Simulation summary

We ran HSE06 hybrid DFT on TaNbN in No. 164 (remark: doubtful: it includes the strain energy of another functional's geometry) and found that its formation energy is -0.91 eV per atom. We ran HSE06 hybrid DFT on TiAu3 in No. 221 and found that its formation energy is -0.14 eV per atom. When Hf2Mn3Ga in No. 166 is calculated with HSE06 hybrid DFT (remark: without LO-TO splitting), the highest zone-center phonon frequency is 336 cm⁻¹. We ran HSE12s on Cu2MgSiS4 in Pc (remark: doubtful) and found that its hole mass (harmonic mean over directions) is 0.915 m_e. We ran PBEsol+D4 on In2GaBAs4 in No. 25 and found that its formation energy is 0.01 eV per atom. When Sc2Ni2Te in P-6m2 is calculated with HSE06 hybrid DFT, the calculated band gap is 0.00 eV. When Cs2RhClBr5 in No. 107 is calculated with HSE12s, the largest spin moment on one atom is 0.796 μB. When RaAu2Cl6 in No. 71 is calculated with optB86b-vdW, the density of states within about 0.2 eV of the Fermi level is 0.172 states/eV per atom. When TaW5 in Cmmm (-3.6% uniaxial strain along [001], other dimensions held) is calculated with HSE06 hybrid DFT (remark: without LO-TO splitting), the highest zone-center phonon frequency is 249 cm⁻¹. We ran HSE06 hybrid DFT on ordered PtSi1.25Ge0.75 in No. 215 and found that its volume is 16.7 Å³ per atom. We ran r²SCAN+rVV10 on zincblende MgTe and found that its energy relative to the R3m structure is 0.15 meV/atom. We ran OFR2 on Mg2Si2PSbAs2 in No. 5 and found that its calculated band gap is 1.08 eV. We ran HSE06+D3 on YHBrI in No. 186 (3 GPa) (remark: without LO-TO splitting) and found that its highest zone-center phonon frequency is 1107 cm⁻¹. We ran HSE06 hybrid DFT on BaSeBr in No. 71 and found that its calculated band gap is 2.62 eV. When V6AlGe in No. 200 is calculated with MACE-MPA-0 (machine-learned potential) (remark: without LO-TO splitting), the highest zone-center phonon frequency is 312 cm⁻¹. When ordered Zn0.5Cd0.5S in No. 115 is calculated with r²SCAN+D4, the highest zone-centre vibration of the computed cell is 313.2 cm⁻¹ and the energy of mixing from ZnS and CdS in the F-43m structure is 17.93 meV/atom. When ErFe2Si2 in No. 139 ((001)-plane biaxial strain: -2%) is calculated with WC, the net magnetic moment is 0.46 μB per atom. We ran r2SCAN meta-GGA on CsRb3Sr2Ca2As4 in No. 42 (remark: without LO-TO splitting) and found that its highest zone-center phonon frequency is 206 cm⁻¹. When Cd2Zn3S2Se3 in No. 160 is calculated with HSE06 hybrid DFT, the calculated smallest direct gap is 1.754 eV. We ran DFT (PBEsol) on RuCuP in F-43m and found that its volume is 13.2 Å³ per atom. When Zr4Pt4PbGeSn2 in No. 8 is calculated with r²SCAN+rVV10 (remark: doubtful: it includes the strain energy of another functional's geometry), the energy of mixing from Zr2Pt2GeSn and Zr2Pt2PbSn in the R3m structure is 3.360 meV/atom. We ran r2SCAN meta-GGA on ordered MnS0.25Te0.75 in No. 160 (lattice parameters set to Zn4STe3 values) and found that its net magnetic moment is 2.48 μB per atom. We ran r2SCAN meta-GGA on Mg4Zn3HgAs4 in No. 1 and found that its lowest optical phonon at the zone centre (negative if imaginary) is 36.22 cm⁻¹. We ran r2SCAN meta-GGA on CdSiP2 in I-42d (remark: without LO-TO splitting) and found that its highest zone-center phonon frequency is 479 cm⁻¹.